wurtzite GaN in No. 186, Cr atom occupying a Ga lattice site, defect conc. 1E20/cm³, zero charge, 3 unpaired e⁻, directional avg.
functional: r2SCAN + T-matrix and Boltzmann transport
remark: this method missed its lab check; leaves out scattering by the defect's spin or reorientation
κph at 300 K for a 20 nm phonon-boundary scattering length: 18.8 W/m-K
κph at 300 K for a 100 nm phonon-boundary scattering length: 45.3 W/m-K
κph at 300 K for a 1000 nm phonon-boundary scattering length: 83.3 W/m-K

N-containing O vacancy near the Al₂O₃ interface with the 4H-SiC(0001) face, 0.8 Å into the a-Al₂O₃ from interface 1, (0001) Si face of 4H-SiC in contact with Al₂O₃
functional: HISS
remark: one site in one model; includes a wider rearrangement of the stack; not checked against measurements
defect passivation energy (products minus reactants) for a molecular N₂ reservoir, with EF midway between the VBM and CBM of 4H-SiC: -1.60 eV
defect passivation reaction energy from NH₃ evolving 3/2 H₂, exothermic negative, EF at midgap of 4H-SiC: -0.37 eV

amorphous Ga-Zn oxide (Ga:Zn = 5:1), O atom (bonded to 4 Ga; 3.10 Å from the defect) at interstitial H (charge -1; as H on metal; nearest metals Ga at 1.6 Å, Ga at 1.7 Å, Ga at 2.8 Å, Ga at 3.0 Å and Ga at 3.1 Å)
functional: LAK on r2SCAN geometries
remark: such values missed their lab check; a learned potential made the glass; usually not the lowest form at this charge
¹⁷O quadrupole coupling C_Q (eQV_zz/h): -1.38 MHz

zinc blende BeO with Mg on 50% of the cation sites, stress-free, one quasi-random Be24Mg24O48 cell
functional: r2SCAN+rVV10
mean Bader charge on Be atoms: 1.76 e
mean Bader charge on Mg atoms: 1.72 e
mean Bader charge on O atoms: -1.74 e

amorphous In-Ga oxide (In:Ga = 1:5), O atom (neighbours Ga at 1.95 Å (which has 4 O), Ga at 1.98 Å (5 O), Ga at 2.01 Å (5 O), Ga at 2.27 Å (5 O); 3.87 Å from the defect) at an O vacancy (charge +2; the missing O was bonded to 1 In and 2 Ga; nearest metals Ga at 2.4 Å, Ga at 2.6 Å, In at 2.6 Å, In at 3.0 Å and Ga at 3.1 Å), 1 eV broadening, energy scale calibrated to ZnO's measured peak
functional: r2SCAN with half a core hole
remark: such values missed their lab check; a learned potential made the glass; includes a lasting rearrangement of the glass
X-ray absorption onset E_onset at the O K edge (0.25 Mb criterion): 532.57 eV
intensity-weighted mean energy of the O K-edge absorption (528–548 eV): 539.15 eV
energy of the 1st of 3 peaks in the oxygen K-edge X-ray absorption spectrum: 535.4 eV
photon energy of O K-edge absorption peak 2 of 3: 541.1 eV
photon energy at the 3rd of 3 O K-edge absorption maxima: 545.9 eV

Si DB with two Si and one O nearest neighbours near the interface of Si(001)/SiO₂/HfO₂:Al, 0.4 Å into the Si from interface 4, the lower (001) face of Si against SiO2, total charge 0, reaction: Si• + H2 → Si-H + H
functional: r2SCAN + harmonic transition-state theory
remark: one path at one site in one model; the released atom ends up bonded, not free; an end point may not be fully relaxed; more than one step, with one saddle converged; the path dips below its start; the reactants have a lower arrangement; only H's modes are counted; no tunnelling; the same calculation in HSE06 missed its lab check
hydrogen/deuterium rate ratio of the forward reaction at 125 °C: 4.6
hydrogen/deuterium rate ratio of the forward reaction at 400 °C: 2.8

quartz-type GeO₂, H interstitial adjacent to a F atom occupying an O lattice site, +1 charge state, S = 1/2, symmetry close to C1
functional: r2SCAN on HSE06 geometries
remark: this charge is never the stable one
total spin population on the F atoms: 0.00 electrons
total spin population on the Ge atoms: 0.49 electrons
total spin population on the H atoms: 0.01 electrons
total spin population on the O atoms: 0.50 electrons

In-Ga-Zn oxide (amorphous, 10:1:1 metal atomic ratio), O vacancy holding two H (charge 0)
functional: r²SCAN
remark: not checked against measurements; a learned potential made the glass; with the core hole its sign may differ; some sites include a lasting rearrangement of the glass
defect-induced change in the average initial-state 1s binding energy of the same oxygen atoms within 4 Å of the defect (mean across 7 sites): -0.04 eV
minimum over 7 defect sites of the mean initial-state O 1s core-level binding-energy shift of O atoms within 4 Å of the defect, relative to the same atoms without the defect: -0.21 eV
initial-state O 1s ⟨EB(with defect) − EB(without defect)⟩ over the same O atoms within 4 Å of the defect (maximum of 7 sites): 0.02 eV
1σ scatter of initial-state O 1s core-level binding-energy shifts over 7 sites, each averaged over the O within 4 Å of the defect, with respect to the same atoms in the defect-free structure: 0.09 eV

tin-doped Hf₀.₅Zr₀.₅O₂, antipolar orthorhombic phase (Pbca), dopant concentration 6.25% of cation sites, lattice-matched to the polar phase's (001) plane under 0% biaxial strain, own minimum-energy orientation, cation disorder from a single Hf₁₅Zr₁₅Sn₂O₆₄ SQS
functional: r²SCAN
remark: not checked against measurements
min(apc, bpc, cpc): 5.023 Å
intermediate edge length of the pseudocubic cell: 5.047 Å
longest pseudocubic lattice parameter: 5.275 Å

O vacancy near the interface of a SiO₂ layer on the polar faces of Al₀.₂₅Ga₀.₇₅N, 1.4 Å deep in a-SiO₂ on N-face Al₀.₂₅Ga₀.₇₅N (0001̄), interface 2, 2 Si neighbours, Fermi level at the Al₀.₂₅Ga₀.₇₅N valence-band maximum, chemical potential from the O₂ molecule
functional: HISS
remark: one site in one model; not checked against measurements
defect formation energy in charge state +1: 3.50 eV
defect formation energy in charge state 0: 5.23 eV

a Si dangling bond (backed by three C) with added S near the interface of nitrided SiO2 on the polar faces of 4H-SiC, 0.7 Å into the 4H-SiC from interface 1, the Si face, (0001), of 4H-SiC against nitrided SiO2
functional: HISS
remark: one site in one model; the site was built around H, so may be tight; a lower structure may be missing; the passivant also bonds to other atoms; not checked against measurements
binding energy of S relative to a free S atom (positive if bound), charge state +1 before and after binding: 2.24 eV
binding energy relative to an isolated S atom (positive if bound) with the Fermi level at the 4H-SiC valence band maximum: 2.24 eV

O dangling bond (backed by one Si) with added H near the interface of amorphous SiO2 on monolayer MoS2, d_int = 0.7 Å (in a-SiO₂, from interface #2)
functional: HISS
remark: one site in one model; includes a wider rearrangement of the stack; the defect moves or rebonds away from this site; a lower structure may be missing; the same calculation in HSE06 missed its lab check
binding energy of H relative to a free H atom (positive if bound), charge state 0 before and after binding: 5.40 eV
E_bind (free H atom reference, >0 = bound), EF = E_VBM of single-layer MoS₂: 4.16 eV

amorphous In-Ga oxide (In:Ga = 1:2), O atom (bonded to 1 In and 2 Ga at 1.85 to 2.08 Å), defect-free, quenched sample 5
functional: r2SCAN with semicore states
remark: such values missed their lab check; a learned potential made the glass
¹⁷O quadrupole coupling C_Q (eQV_zz/h): 4.95 MHz

hydroxylated anatase TiO₂(001) with 4.7×10¹⁴ cm⁻² terminal OH groups, reaction O-Ti(OEt)3* + H2O → O-Ti(OH)(OEt)2* + EtOH (co-reactant's ligand exchange; following O-H* + Ti(OEt)4 → O-Ti(OEt)3* + EtOH; the grafted Ti is bonded to one O and one OH of the surface), in-plane supercell area 1.28 nm²
functional: RPBE//r2SCAN+rVV10
remark: r2SCAN+rVV10 missed its lab check on barriers
energy barrier measured from the adsorbed state: 0.46 eV
saddle-point energy relative to the separated reactants: 0.68 eV
Eb,rev referenced to the adsorbed products: 0.94 eV
energetic span of the reaction path, desorption included (largest rise from any state to a later one): 0.68 eV

bare InP (110) substrate, surface In atom (bonded to 2 P, and to N of the adsorbate; 0.7 Å below the adsorbate-free surface's top heavy atom) beside reacted NF3 (split into N (on In and P), 2 × F (on P) and F (on In)), 0.68 nm⁻² coverage
functional: HSE06 ΔSCF on r2SCAN+rVV10 geometries
remark: its lab check passed, but had no case like this; other products may be lower
In 3d5/2 chemical shift referenced to the substrate's own In 3d5/2 line: 0.82 eV

3C-GaP, vanadium atom occupying a Ga lattice site, charge-state-specific ground-state geometry
functional: DD-r2SCAN
remark: not checked against measurements
trap level Et − Ev (0/-): 1.67 eV
rate of change with pressure of ET − EV for the (0/-1) level: 9 meV/GPa
pressure coefficient of the energy separation from the (0/-1) level up to the CBM: -27 meV/GPa